First-principles data

formula & symmetry & method & result \\
\hline
orthorhombic WYN$_{3}$ & Ama2, orthorhombic & GW (G0W0@HSE06) & calculated E$_{g}$^dir 3.052 eV \\
Ta2P & P-62m & r2SCAN meta-GGA & D(E) averaged from about 0.2 eV below to about 0.2 eV above E$_{F}$ 0.465 states/eV per atom \\